Simulation summary

| crystal | symmetry | functional | result | observed |
|---|---|---|---|---|
| ordered In0.25Al0.75P | #25 | HSE | V/N 21.7 Å3/atom | - |
| Ba2SiO4 | Fddd | r²SCAN | lowest optical phonon frequency at Γ (imaginary shown as negative) 31.60 cm^-1; ⟨ε_∞⟩ 3.129; directionally averaged long-wavelength refractive index 1.769 | Ba2SiO4 (Pnma): refractive index 1.81 (at 589 nm, least principal value) |
| ZrScSb | #129 | PET-OMAD-S (machine-learned potential) | highest zone-center phonon frequency of the computed cell 295.7 cm^-1; ΔE_mix vs. P4/nmm Sc2Sb and P4/nmm Zr2Sb 38.08 meV atom⁻¹ | - |
| Ba3SrZn4O8 | #6 | GGA-PBEsol | conduction-band effective mass 0.32 m₀ | - |